Calculated properties

r2SCAN ΔSCF on r2SCAN+rVV10 geometries gives an Al atom (bonded to 2 C and Cl, and to O of the surface) of intact adsorbed AlMe2Cl on amorphous Al₂O₃ with a surface OH density of 7.2 nm⁻² (coverage 0.90 × 10¹⁴ cm⁻²) (remark: its lab check passed, but had no case like this; one small patch, and a learned potential made the glass; the surface is metastable, as it has a lower form; its calibration, in a metal, may not carry over; a bond of the surface opens) a core-level Al 2p3/2 binding energy (from the vacuum level of the adsorbate-free surface, calibrated to one measured line) of 78.47 eV.